formula; space group; case; functional; remark; result; lab value
cristobalite-type BAsO4; -; -; HSE06@PBE; -; calculated smallest direct gap 6.888 eV; -
triclinic Hf2Ti5N7; P-1, No. 2; neutral N monovacancy (VN) (site 4 of 4), 28-atom cell, μi = μi(pure element); DFT (PBEsol); -; formation energy 3.07 eV; -
rhombohedral ordered LiCl0.5I0.5(11-20); R-3m, No. 166; slab thickness = 4.0 Å; HSE06 hybrid DFT; -; ionization energy 7.21 eV; -
HfWO4; Cmmm; (010) surface, 14.0 Å film; CHGNet 0.3.0 (machine-learned potential); -; surface energy 0.66 J/m2; -
rock salt ZrN(110); -; slab thickness = 9.7 Å; PET-MAD-S 1.6 (machine-learned potential); -; surface energy 2.81 J/m2; -
alpha-MoO3; -; 2D sheet, thickness of 2 layers; rev-vdW-DF2; -; cleavage energy 0.28 J/m2; -
rhombohedral Al7P2As5; R3m, No. 160; Ge atom occupying an Al lattice site (GeAl) (site 5 of 7), 14.3% Ge-doped; revTPSS; doubtful; "net spin moment of the cell 0.109 μB; largest spin moment on one atom 0.033 μB"; -
monoclinic CoNiGeSi(010); P21/m, No. 11; slab thickness = 9.7 Å; DFT (PBEsol); -; surface energy 2.05 J/m2; -
orthorhombic MoPt(001); Pmma, No. 51; slab thickness = 9.8 Å; DFT (PBEsol); -; density of states within about 0.2 eV of the Fermi level 0.949 states/eV per atom; -
rhombohedral YGaO3; R3c, No. 161; -; DFT (PBE); -; bulk modulus 129 GPa; -
cubic VCo2Al; Fm-3m, No. 225; -; DFT (PBEsol); doubtful: the average over energy may be far from the value at the Fermi level itself, and can even change the other way; spin polarisation near the Fermi level 49.35 %; -
Li2TaNbO6; R-3; -; DFT (PBE); -; "lattice constant a 5.210 Å; lattice constant c 13.85 Å; density 5.870 g/cm³"; -
anti-NiAs-type NbN; -; -; MACE-MPA-0 (machine-learned potential); -; formation energy -1.11 eV/atom; NbN (phase not stated): formation enthalpy -56.2 kcal/mol (298 K)
rhombohedral ZnSiO3; R3c, No. 161; -; DFT (PBEsol); -; static dielectric constant 24.2; -
α-LiAlO2; R-3m; Na substituting for Li, 1 in 16; DFT-LDA; -; substitution energy 1.24 eV; -
monoclinic TiGeN2O; Cc, No. 9; -; revPBE; doubtful: it includes the strain energy of another functional's geometry; formation energy -0.99 eV/atom; -
stishovite (SiO2); P42/mnm, No. 136; -; SevenNet-0+D3(BJ) (machine-learned potential); -; formation energy -2.77 eV/atom; formation enthalpy -874.4 kJ/mol (stishovite, 298 K)
orthorhombic ordered Ta0.25Nb0.75N(100); Imm2, No. 44; slab thickness = 7.4 Å; r2SCAN meta-GGA; -; density of states within about 0.2 eV of the Fermi level 0.366 states/eV per atom; -
tetragonal Li4BaN2(110); I41/amd, No. 141; slab thickness = 6.8 Å; DFT (PBE); doubtful: it includes the strain energy of another functional's geometry; surface energy 1.03 J/m2; -
Hf2Ti2P3; R3; -; DFT (PBE); -; density of states within about 0.4 eV of the Fermi level 0.600 states/eV per atom; -
LaPtGe; I41md; -; WC; -; density of states within about 0.2 eV of the Fermi level 0.638 states/eV per atom; -
trigonal Mo4S2Se5Te; P3m1, No. 156; -; PET-OMat-S+D3(BJ) (machine-learned potential); -; "shear modulus (Hill average) 35.35 GPa; Young's modulus (Hill average) 88.29 GPa; elastic constant C11 177.6 GPa; elastic constant C12 52.32 GPa; elastic constant C13 17.68 GPa; elastic constant C33 67.49 GPa"; -
InTe; Fm-3m; (110) surface, 8.7 Å film; DFT (PBEsol); -; work function 4.47 eV; -
trigonal Cs2PtC2(11-20); P-3m1, No. 164; slab thickness = 5.8 Å; DFT (PBE); -; ionization energy 1.19 eV; -